{"compound": "indium arsenide (110) with a Gd3Si5 overlayer", "method": "r2SCAN with HSE06 band edges", "remark": "this method failed a lab check: a barrier's change between two contacts on one III–V crystal; this method failed a lab check: a barrier's change between two nitrides or other such compounds on Si or Ge; 4f levels left out", "electron barrier [eV]": -0.787, "hole barrier [eV]": 1.04}
{"compound": "orthorhombic Cu2SnTe3(101)/hexagonal boron nitride (0001)", "method": "r2SCAN+rVV10 with HSE06 band edges", "remark": "this method failed a lab check: a barrier's change between two metals on one substrate", "electron barrier [eV]": 3.13, "hole barrier [eV]": 2.39}
{"compound": "Pm-3m CoAl(100) on 4H SiC(10-10)", "method": "r2SCAN+rVV10 with HSE06 band edges", "remark": "this method failed a lab check: a barrier's change between two metals on one substrate", "electron barrier [eV]": 1.94, "hole barrier [eV]": 1.20}
{"compound": "cubic BaMoO3(110)/hexagonal InGaO3(11-20)", "method": "r2SCAN+rVV10 with HSE06 band edges", "remark": "this method failed a lab check: a barrier's change between two metals on one substrate", "electron barrier [eV]": -0.179, "hole barrier [eV]": 3.48}
{"compound": "fcc silver(111)/palmierite-type Ba3P2O8(0001)", "method": "r2SCAN+rVV10 with HSE06 band edges", "remark": "this method failed a lab check: a barrier's change between two metals on one substrate", "electron barrier [eV]": 4.67, "hole barrier [eV]": 2.39}
{"compound": "CsCl-type PrCd(110)/trigonal beryllium fluoride (01-11), lattice match 2", "method": "r2SCAN+rVV10 with HSE06 band edges", "remark": "this method failed a lab check: a barrier's change between two metals on one substrate; 4f levels left out", "electron barrier [eV]": 2.98, "hole barrier [eV]": 8.09}
{"compound": "fcc lead(110)/orthorhombic antimony selenide (100)", "method": "r2SCAN+rVV10 with HSE06 band edges", "remark": "this method failed a lab check: a barrier's change between two metals on one substrate", "electron barrier [eV]": 0.143, "hole barrier [eV]": 1.20}
{"compound": "Ta(110) on HfO2(110) (polar orthorhombic hafnia structure)", "method": "r2SCAN+rVV10 with HSE06 band edges", "electron barrier [eV]": 2.08}